Task: estimate the PBEsol on HSE06 geometries result for Ni on Zn's site in wurtzite ZnO [P63mc] (charge +1, spin 3/2, about C3v symmetry, nucleus: Ni with 4 O at 1.86 to 1.87 Å, part of the defect and with the most spin) (remark: not checked against measurements).
Answer: quadrupole coupling eQVzz/h of ⁶¹Ni -0.96 MHz